DFT results

K₃YLu₂Te₆ (space group C2/m) | HSE06 | bulk modulus: 30 GPa
BaRhCoP₂ (space group I4̄m2) | PET-OMat-S (machine-learned potential) | bulk modulus: 73 GPa
Sr₄ZnAu (space group P4/mmm) | PBEsol | bulk modulus: 23 GPa
Zr₂TiNi (space group P4/mmm) | PET-OMat-S (machine-learned potential) | bulk modulus: 112 GPa
Ca₄Sn₂SeO₇ (space group Pm) | MACE-MPA-0 (machine-learned potential) | bulk modulus: 89 GPa
Ba2Sr2CuPdO4Se2 (space group I-4m2) | PBEsol | bulk modulus: 67 GPa
TiVCu2Ge4 (space group P4mm) | PET-OMAD-S (machine-learned potential) | bulk modulus: 129 GPa
ZnRh₂NiC (space group P4/mmm) | HISS | bulk modulus: 247 GPa
NiGaSb (space group R3̄m) | PBEsol | bulk modulus: 105 GPa
B3PAsSb (space group Imm2) | PET-OMat-S (machine-learned potential) | bulk modulus: 122 GPa
BaCaCd₂Ag₂ (space group P3̄m1) | PBEsol | bulk modulus: 39 GPa
TiRh4Al3 (space group P4/mmm) | PBEsol | bulk modulus: 213 GPa